Calculated properties

Compound & Symmetry & Case & Method & Remark & Result \\
\hline
ordered ZnSe$_{0.25}$S$_{0.75}$ & P-43m & I on the S site, atomically ordered alloy & HSE06 + a hydrogenic model with r2SCAN's band mass & the host's gap may be too narrow; this method missed its lab check & (+/0) charge transition level above the VBM 3.00 eV; (+/0) charge transition level below the CBM 0.03 eV \\
SiH$_{3}$SiHSiH$_{3}$–H bond-breaking step Si$_{3}$H$_{8}$* → SiH$_{3}$SiHSiH$_{3}$* + H* on Si-terminated TaSi$_{2}$(10-12) with 7.9 CH$_{3}$ nm⁻² preadsorbed & - & 1.53 nm² of surface per periodic cell & rev-vdW-DF2 & the layer has a lower arrangement that the search missed; the saddle has no imaginary mode on a rigid slab; the surface itself rearranges; counts from the reactant's rearranged layer; the top may be too high, as its layer is in a higher form than the reactant's; the saddle is mainly another motion than the bond's breaking; further bonds break past the saddle & Si–H distance in the transition state, breaking bond 1.75 Å; Bader charge on the adsorbate in the transition state (net) -0.56 e; ΔZPE‡ (forward) 0.00 eV \\
one Br atom on free-standing graphene with a divacancy whose 4 rim atoms are replaced by O & - & - & rev-vdW-DF2 on r2SCAN+rVV10 geometries & r2SCAN+rVV10 missed the one such barrier measured; bonds of the sheet break open; partly strain, at r2SCAN+rVV10's lattice constant & transition-state energy for permeation relative to the free atom 1.75 eV; energy relative to ½ Br$_{2}$ at the transition state for passing through 2.99 eV; transition-state energy for passing through, relative to an adatom on the pristine sheet 2.62 eV \\
otherwise H-covered 4H-SiC(000-1) with bilayer steps & - & reaction BH2* → BH* + H* (decomposition of an adsorbed fragment; the group's H moves to a surface Si atom that is two bonds from its site) at two neighbouring atoms of a step's edge (Si-BH2 and bare Si), 2.62 nm² cell & transition-state theory on rev-vdW-DF2//r2SCAN+rVV10 & r2SCAN+rVV10 missed its lab check on barriers; a higher saddle may lie on the way & log10 of k in 1/s for the activated step at a temperature of 1100 °C 10.0; log10 of k in 1/s for the activated step at a temperature of 1350 °C 10.4; log10 of k in 1/s for the activated step at a temperature of 1600 °C 10.7 \\
(101) surface of α-cristobalite SiO$_{2}$ with 4.9 Q³ silanols/nm² & - & band of the bend of OH bonded to Si (the lower in wavenumber of 2 such; one mode per cell) at the reacting site before the step O-Ru(EtCp)* + N2H4 → O-Ru(NHNH2)* + EtCpH (earlier: Ru(EtCp)(dmpd) binds at O-H and loses dmpd as Hdmpd; dmpd = 2,4-dimethylpentadienyl), cell covering 1.6 square nanometres & rev-vdW-DF2 & such values missed their lab check in r2SCAN+rVV10 & band position (harmonic approximation) 985 cm-1 \\
zincblende zinc telluride & - & Sn on the Zn site, M$_{tot}$ = 1 μ_B at q = +1, M$_{tot}$ = 0 μ_B at q = 0 & HISS & such barriers missed their lab check, and real ones can be far lower & classical activation energy for electron capture at charge +1, from the CC diagram 0.98 eV; Marcus electron-capture barrier, q = +1 1.01 eV; classical hole capture barrier at charge 0 from the configuration coordinate diagram 1.09 eV; Marcus hole-capture barrier, q = 0 0.74 eV \\
clean W(100) surface & - & one impact of a neutral 15 eV He atom, θ = 0°, trajectory passing 1.86 Å from one outermost W and 1.91 Å from a second outermost W, substrate at 0 K, snapshot at the projectile's peak force & PBEsol on r2SCAN geometries & not checked against measurements; one trajectory, not a mean & potential energy referenced to the undisturbed surface and a distant projectile 12.94 eV \\
tetragonal polymorph of Hf$_{0.25}$Zr$_{0.75}$O$_{2}$ (P42/nmc) with silicon replacing 6.25% of the host cations & - & stress-free, Zr$_{23}$Hf$_{7}$Si$_{2}$O$_{64}$ SQS supercell, one configuration & r2SCAN+rVV10 & - & effective CN of Si 4.0; mean bond length of silicon atoms 1.675 Å; effective CN of Zr 6.4; mean bond length of zirconium atoms 2.137 Å; effective CN of Hf 6.5; mean bond length of hafnium atoms 2.129 Å \\
B_Si near the nitrided SiO$_{2}$/4H-SiC(11-20) interface & - & 1.9 Å deep in the 4H-SiC, measured from interface 1 & DFT (r2SCAN) & one site in one model; shallow levels aren't counted & stable charge state at the VBM of 4H-SiC 0.00 e; thermodynamically stable charge state with the Fermi level at the 4H-SiC CBM -1 e \\
non-crystalline Si$_{2}$N$_{2}$O with 1.7 NH$_{2}$, 3.4 OH and 3.4 NH terminations per nm² & - & O atom (bonded to C, and to Si of the surface; accepting an H bond from O) of intact adsorbed acetone, adsorbed at a surface density of 0.85 × 10¹⁴ per cm² & HSE06 ΔSCF on r2SCAN+rVV10 geometries & its lab check passed, but had no case like this; one small patch, and a learned potential made the glass; the surface is metastable, as it has a lower form & BE(O 1s) relative to E$_{vac}$ of the surface prior to adsorption (single-line experimental calibration) 536.87 eV; binding energy offset of the oxygen 1s photoemission peak from the substrate's own peak 0.55 eV \\
c-boron nitride & - & Cr on the B site, charge -2, spin 5/2, about Td symmetry, nucleus: Cr with 4 N at 1.88 Å, part of the defect and with the most spin & r2SCAN on HSE06 geometries & transition-metal guests' couplings missed their lab check; the orbital term is left out, and may be large; in a test radical the isotropic part was over 25% off the all-electron value & Fermi contact hyperfine coupling of ⁵³Cr 9.21 MHz; anisotropic hyperfine constant b of ⁵³Cr (A∥ = a + 2b) 0.00 MHz \\
amorphous gallium zinc oxide with an atomic Ga:Zn ratio of 1:5 & - & O atom (bonded to 1 Ga and 2 Zn at 1.88 to 1.98 Å), undefected host, quenched structure no. 6 & r2SCAN with semicore states & such values missed their lab check; a learned potential made the glass & C_Q (e²qQ/h) of ¹⁷O 3.51 MHz \\
tin & I4$_{1}$/amd & white-tin structure type, loaded in tension along [001], other stresses relaxed & DFT (r2SCAN) & past the first instability in r2SCAN & d(Sn–Sn) (most elongated Sn–Sn bond, tensile strain ε = 5%) 3.351 Å; d(Sn–Sn) (most elongated Sn–Sn bond, tensile strain ε = 7.5%) 3.431 Å; d(Sn–Sn) (most elongated Sn–Sn bond, tensile strain ε = 10%) 3.511 Å; d(Sn–Sn) (most elongated Sn–Sn bond, tensile strain ε = 12.5%) 3.591 Å; d(Sn–Sn) (most elongated Sn–Sn bond, tensile strain ε = 15%) 3.670 Å; d(Sn–Sn) (most elongated Sn–Sn bond, tensile strain ε = 17.5%) 3.750 Å \\
ditantalum nitride & P-31m & interstitial B, alternative low-energy site, B kicks out a host N atom and occupies its site, coordinated by 6 Ta and 1 N, 0.13 Å from the nearest ideal N position, with host N displaced off-lattice & r2SCAN+rVV10 on rescaled r2SCAN geometries & not checked against measurements; the lowest interstitial has a host atom off its site, which may take a high barrier to reach & energy above the r2SCAN most stable configuration, 6-fold Ta-coordinated B with host N shifted from its lattice positions, ZPE not included 0.07 eV \\
Hf(MeCp)2Me(OMe) adsorbed on bare Ru(0001) & - & molecular adsorption, coverage 0.63 nm⁻² & r2SCAN+rVV10 & partly dissociated, with a bond stretched by over 18%; at best metastable, as a reacted form is lower in r2SCAN+rVV10 & net QTAIM charge of the adsorbate -0.05 e \\
dissociation of Al(CH$_{3}$)$_{3}$* into Al(CH$_{3}$)$_{2}$* and CH$_{3}$* on the Al-terminated Al$_{3}$Ti(110) slab precovered by CH$_{3}$CH(CH$_{3}$)O at 3.6 per nm² & - & 1.4 nm² of surface per periodic cell & RPBE//rev-vdW-DF2 & the layer rearranges into a higher form than its reference, and a lower one may exist; an adsorbed state may be short-lived; the saddle has no imaginary mode on a rigid slab & reverse barrier referenced to the products adsorbed separately 1.16 eV \\
the reaction SiCl2F2* → SiClF2* + Cl* on Si-terminated ZrSi2(021) (axes c < a < b) & - & - & r2SCAN+rVV10//rev-vdW-DF2 & not checked against measurements & Δ$_{r}$E for separately adsorbed species -1.61 eV \\
thermal ALD process for NiAl with NiCl$_{2}$ as the first precursor and Al(CH$_{3}$)$_{3}$ as the second reactant on Al-terminated NiAl(100) & - & doses: 10 Pa for 2 s then 100 Pa for 10 s, with 5 s purges & a mean-field microkinetic model on optB88-vdW//rev-vdW-DF2 (worse than guessing on published processes) & this model missed its lab check; growth may be false or begin too cold, as the functionals may put it too far downhill; growth from the precursor alone may be false; saturation is unsure, as dense layers rebuild the surface; no growth of NiAl, with solid C favoured; a gap in growth may be false, as a full layer can jam in the model & net per-cycle Al growth at 200 °C 0.013 atoms/nm²; net per-cycle Ni growth at 200 °C 0.019 atoms/nm²; net per-cycle Al growth at 300 °C 0.00 atoms/nm²; net per-cycle Ni growth at 300 °C 0.00 atoms/nm² \\
freestanding Al$_{2}$O$_{3}$ thin film with (001) surfaces and 6 cation layers derived from the bulk θ structure (C2/m) & - & indices based on a 11.8 × 2.9 × 5.6 Å unit cell, 2×1 supercell, coverage of 2 HCl per 34 Å² on each side & LDA on r2SCAN+rVV10 geometries & not checked against measurements & mean HCl uptake energy per molecule, relative to the adsorbate-free film (negative if downhill) -2.578 eV \\
reaction Al(CH3)2Cl* → Al(CH3)Cl* + CH3* on Al-terminated γ-TiAl(110) precovered with 8.8 CH3 per nm² & - & 1.37 nm² of surface per periodic cell & harmonic transition-state theory on rev-vdW-DF2 & this method missed its lab check on clean surfaces' barriers; the layer has a lower arrangement that the search missed; the barrier may be too high, as the path starts above the reactants' lowest state; the saddle has no imaginary mode on a rigid slab; the surface itself rearranges; counts from the reactant's rearranged layer; the top may be too high, as its layer is in a higher form than the reactant's; the search may have missed a lower arrangement of the layer; may include a further rebuilding of the surface; the layer is metastable; any barrier to entering the layer is left out; DFT didn't follow the whole path; may be too fast, as any rise to the separated fragments isn't counted & log10 of the reactive sticking coefficient at 300 °C, neglecting site blocking by the layer -8.6 \\
gaseous Nb(CF3)Cl4 & - & name: tetrachloro(trifluoromethyl)niobium & ωB97M-V//ωB97X-D3(BJ) & - & ΔE for cation relaxation from the neutral equilibrium structure -1.83 eV; anion relaxation energy (E$_{relaxed}$ − E$_{neutral}$ geometry) -0.54 eV \\
reaction Co(acac)3* → Co(CH3C(O)CHC(CH2)O)(acac)2* + H* on Co/Si-terminated CoSi(100) precovered with 1.9 N(CH3)2 per nm² & - & 1.56 nm² cell, acac: acetylacetonate & RPBE//rev-vdW-DF2 & any barrier to entering the layer is left out & E$_{TS}$ relative to the gas-phase reactant 3.18 eV \\
subsurface B interstitial in N-terminated ε-TaN(10-11) & - & 1.2 B nm⁻², minimum-energy site for 2.15 Å ≤ depth ≤ 4.3 Å & RPBE on rescaled rev-vdW-DF2 geometries & the same calculation in rev-vdW-DF2 missed its lab check on pure metals & incorporation energy of B with μ_B = E(BH$_{3}$) − 3/2 E(H$_{2}$) (gas-phase molecules, negative when exothermic) 3.23 eV; relative energy (on-surface boron taken as zero) 3.34 eV \\
beta-silicon nitride & P6$_{3}$/m & Mg–Hf complex ($\mathrm{Mg_{Si}}$–$\mathrm{Hf_{Si}}$), M$_{tot}$ = 0 μ_B at q = 0, M$_{tot}$ = 1 μ_B at q = -1 & HISS & - & offset ΔQ of the potential energy curve minima for charge states 0 and -1 4.48 amu^½ Å; maximum ionic displacement between the 0 and -1 charge states 0.88 Å \\